Calculated properties

At the DFT (r2SCAN) level, a (110)-oriented UMn surface (space group Fd-3m) shows a surface energy of 1.95 J/m². At the DFT (r2SCAN) level, a (10-10)-oriented 6H-silicon carbide surface (space group P6<sub>3</sub>mc) shows a surface energy of 3.59 J/m². Measurements on SiC (phase not stated) find a mean surface energy of 2.8 J/m² (ceramic). At the r2SCAN+rVV10 level, a (11-23)-oriented ordered Cd<sub>0.8</sub>Zn<sub>0.2</sub>Se surface (space group R3m) shows a surface energy of 0.55 J/m². According to DFT (r2SCAN), a (01-15)-oriented CuInAl<sub>4</sub>S<sub>8</sub> surface (space group R3m) (remark: may be polar) has a surface energy of 0.58 J/m². According to DFT (r2SCAN), a (010)-oriented Sc<sub>5</sub>Al<sub>2</sub>O<sub>2</sub> surface (space group Imma) has a surface energy of 1.02 J/m². According to DFT (r2SCAN), a (110)-oriented K<sub>3</sub>Pd<sub>2</sub>O<sub>4</sub> surface (space group Cmcm) has a surface energy of 0.42 J/m². At the DFT (r2SCAN) level, the (110) surface of CoNi3Si8 (space group Pm-3m) (no spin) shows a surface energy of 1.51 J/m². At the DFT (r2SCAN) level, a (010)-oriented Sc<sub>6</sub>Ir<sub>2</sub>O surface (space group P2<sub>1</sub>/c) shows a surface energy of 1.29 J/m².